DFT (r2SCAN) gives an O atom (neighbours Ga at 1.85 Å (which has 4 O), Zn at 1.94 Å (4 O), Zn at 1.98 Å (4 O); 2.39 Å from the defect) at interstitial H (charge 0; as H on metal; nearest metals Zn at 2.0 Å, Ga at 2.3 Å, Ga at 2.5 Å, Zn at 2.6 Å and Zn at 2.7 Å) in a-InGaZnO4 (remark: a learned potential made the glass; the structure isn't a minimum in HSE06; this form is never the stable one in HSE06) a ¹⁷O isotropic hyperfine coupling constant of -21.3 MHz, a smallest-magnitude principal component of the oxygen-17 hyperfine interaction of -11.1 MHz, a principal ¹⁷O hyperfine coupling constant of intermediate magnitude of -11.6 MHz and a largest-magnitude principal value of the ¹⁷O hyperfine tensor of -41.2 MHz.